Simulation summary

The reaction Si-O + H2S → Si-SH + H-O of one molecule with one Si-O bond in OSG (SiCOH) with one methyl group per Si atom (modeled as Si22C22O33H66) (representative scissile bond of 1.61 Å, attacked Si center bearing 3 O and 1 C, departing O 2-fold coordinated by Si with a bond angle of 149°) was studied in transition-state theory on r2SCAN+rVV10 (remark: not checked against measurements; the glass is a bond-switching model; rough, as the saddle's unstable mode wasn't resolved; a higher saddle may lie on the way; no tunnelling or back reaction), where its log10 of the attempt frequency in s⁻¹ at 25 °C, including the zero-point energy factor equals 9.6, its log10 of the first-order rate constant in s⁻¹ at 400 °C for a molecule adjacent to the bond equals -6.6, its base-10 logarithm of the per-bond reaction rate in s⁻¹ under equilibrium with the gas phase (p = 1 bar, T = 400 °C) equals -9.7, its log10 of the attempt frequency in s⁻¹ at 400 °C, including the zero-point energy factor equals 10.0, its log10 of the first-order rate constant in s⁻¹ at 900 °C for a molecule adjacent to the bond equals 0.7 and its base-10 logarithm of the per-bond reaction rate in s⁻¹ under equilibrium with the gas phase (p = 1 bar, T = 900 °C) equals -3.4.
The reaction Si-Si + HCl → Si-Cl + H-Si of one molecule with one Si-Si bond in amorphous SiOₓ with x = 1.5 (modelled as Si44O66) (at one 2.42 Å bond picked for a low product, with the attacked Si bonded to 2 O and 2 Si, and the leaving Si to 2 O and 2 Si at angles of 102°, 111° and 117° to the bond) was studied in transition-state theory on r2SCAN+rVV10 (remark: not checked against measurements; the glass is a bond-switching model; other bonds change too; the highest of 3 saddles; no tunnelling or back reaction), where its log10 of the attempt frequency in s⁻¹ at 900 °C, including the zero-point energy factor equals 11.9.
The reaction Ge-Se + HF → Ge-F + H-Se of one molecule with one Ge-Se bond in vitreous GeSe2 (at a typical Ge–Se–Ge linkage of 80°, breaking bond 2.38 Å, target Ge bonded to 4 Se, leaving Se to 2 Ge) was studied in transition-state theory on r2SCAN+rVV10 (remark: not checked against measurements; a learned potential made the glass; no tunnelling or back reaction), where its log10 of the attempt frequency in s⁻¹ at 25 °C, including the zero-point energy factor equals 14.0, its log10 of the first-order rate constant in s⁻¹ at 400 °C for a molecule adjacent to the bond equals 3.2, its base-10 logarithm of the per-bond reaction rate in s⁻¹ under equilibrium with the gas phase (p = 1 bar, T = 400 °C) equals -0.5, its log10 of the attempt frequency in s⁻¹ at 400 °C, including the zero-point energy factor equals 12.9, its log10 of the first-order rate constant in s⁻¹ at 900 °C for a molecule adjacent to the bond equals 7.0 and its base-10 logarithm of the per-bond reaction rate in s⁻¹ under equilibrium with the gas phase (p = 1 bar, T = 900 °C) equals 2.4.
The reaction Si-O + H2S → Si-SH + H-O of one molecule with one Si-O bond in amorphous SiOCN with 11 at.% H (Si40O40N18C10H14 model) (one representative bond, r = 1.66 Å, attacked atom Si (neighbors O ×2, N ×1, C ×1), leaving atom O (neighbors Si ×2, bond angle 120°)) was studied in transition-state theory on r2SCAN+rVV10 (remark: not checked against measurements; the glass is a bond-switching model; rough, as the saddle's unstable mode wasn't resolved; the attacked bond doesn't fully break; no tunnelling or back reaction), where its log10 of the attempt frequency in s⁻¹ at 25 °C, including the zero-point energy factor equals 12.5, its log10 of the first-order rate constant in s⁻¹ at 400 °C for a molecule adjacent to the bond equals -6.2, its base-10 logarithm of the per-bond reaction rate in s⁻¹ under equilibrium with the gas phase (p = 1 bar, T = 400 °C) equals -15.0, its log10 of the attempt frequency in s⁻¹ at 400 °C, including the zero-point energy factor equals 12.4, its log10 of the first-order rate constant in s⁻¹ at 900 °C for a molecule adjacent to the bond equals 1.7 and its base-10 logarithm of the per-bond reaction rate in s⁻¹ under equilibrium with the gas phase (p = 1 bar, T = 900 °C) equals -6.6.
The reaction Si-Si + H2S → Si-SH + H-Si of one molecule with one Si-Si bond in hydrogenated amorphous silicon carbide (a-SiC:H, 42 at.% H, Si40C44H60 cell) (at a representative 2.39 Å Si–Si bond, attacked Si coordinated by 1 H, 2 C and 1 Si, leaving Si by 2 C and 2 Si at 95°, 115° and 130° to the bond) was studied in transition-state theory on r2SCAN+rVV10 (remark: not checked against measurements; the glass is a bond-switching model; other bonds change too; no tunnelling or back reaction), where its log10 of the attempt frequency in s⁻¹ at 900 °C, including the zero-point energy factor equals 13.4.
The reaction S-S + H2 → S-H + H-S of one molecule with one S-S bond in vitreous GeS2 (at one 2.06 Å bond picked for a low transition state, for a low product and as typical, with the attacked S bonded to 1 S and 1 Ge, and the leaving S to 1 S and 1 Ge at an angle of 101° to the bond) was studied in transition-state theory on r2SCAN+rVV10 (remark: not checked against measurements; a learned potential made the glass; other bonds change too; no tunnelling or back reaction), where its log10 of the attempt frequency in s⁻¹ at 25 °C, including the zero-point energy factor equals 10.9, its log10 of the first-order rate constant in s⁻¹ at 400 °C for a molecule adjacent to the bond equals -5.2, its base-10 logarithm of the per-bond reaction rate in s⁻¹ under equilibrium with the gas phase (p = 1 bar, T = 400 °C) equals -8.9, its log10 of the attempt frequency in s⁻¹ at 400 °C, including the zero-point energy factor equals 10.6, its log10 of the first-order rate constant in s⁻¹ at 900 °C for a molecule adjacent to the bond equals 1.3 and its base-10 logarithm of the per-bond reaction rate in s⁻¹ under equilibrium with the gas phase (p = 1 bar, T = 900 °C) equals -2.3.
Within transition-state theory on r2SCAN+rVV10, the reaction B-O + CH3OH → B-OCH3 + H-O of one molecule with one B-O bond in borophosphosilicate glass (Si28B6P4O75, B:P:Si = 3:2:14) (for one 1.38 Å B–O bond chosen for a low-energy transition state, attacked B bonded to 3 O, leaving O bonded to 1 B and 1 Si with a bond angle of 127°) (remark: not checked against measurements; the glass is a bond-switching model; no tunnelling or back reaction) is found to have a log10 of the attempt frequency in s⁻¹ at 900 °C, including the zero-point energy factor of 12.9.
The reaction Si-O + HBr → Si-Br + H-O of one molecule with one Si-O bond in F-doped silicon oxide (SiOF) with 7 at.% F (amorphous Si36F8O68 model) (at a typical Si–O–Si linkage of 142°, breaking bond 1.62 Å, target Si bonded to 4 O, leaving O to 2 Si) was studied in transition-state theory on r2SCAN+rVV10 (remark: not checked against measurements; the glass is a bond-switching model; the highest of 2 saddles; no tunnelling or back reaction), where its log10 of the attempt frequency in s⁻¹ at 900 °C, including the zero-point energy factor equals 11.6.
Within transition-state theory on r2SCAN+rVV10, the reaction Si-CH3 + H2S → Si-SH + CH4 of one molecule with one Si-CH3 bond in organosilicate glass (SiCOH) with one methyl group to three Si (modelled as Si30C10O55H30) (at one 1.84 Å bond picked for a low transition state, with the attacked Si bonded to 3 O and 1 C, and the leaving C to 3 H and 1 Si at angles of 111°, 111° and 111° to the bond) (remark: not checked against measurements; the glass is a bond-switching model; no tunnelling or back reaction) is found to have a log10 of the attempt frequency in s⁻¹ at 25 °C, including the zero-point energy factor of 12.3, a log10 of the first-order rate constant in s⁻¹ at 400 °C for a molecule adjacent to the bond of -6.6, a base-10 logarithm of the per-bond reaction rate in s⁻¹ under equilibrium with the gas phase (p = 1 bar, T = 400 °C) of -10.5, a log10 of the attempt frequency in s⁻¹ at 400 °C, including the zero-point energy factor of 11.8, a log10 of the first-order rate constant in s⁻¹ at 900 °C for a molecule adjacent to the bond of 1.1 and a base-10 logarithm of the per-bond reaction rate in s⁻¹ under equilibrium with the gas phase (p = 1 bar, T = 900 °C) of -3.6.